{"formula": "reaction MnO2F(g) + e⁻ → MnO2⁺(g) + F(g) + 2e⁻", "xc": "r²SCAN-D4//ωB97X-D3(BJ)", "remark": "not checked against measurements; the double hybrid and the other functionals disagree; a ground state's spin is unsure", "thermochemical threshold energy at 0 K [eV]": 14.77}